Simulation summary

| Formula | Symmetry | Case | Theory | Remark | Griffith work of fracture after relaxation in a 1×1 in-plane cell (both fracture surfaces together) [J m⁻²] |
|---|---|---|---|---|---|
| Si3N4 | P63/m | cleavage on the (11-21) plane, β-Si3N4-type structure, a corrugated cut whose sides interlock by 0.52 Å, with Si outermost on both sides | r2SCAN+rVV10 on r2SCAN geometries | not checked against measurements; a lower structure may be missing; may depend on the slab's thickness | 6.35 |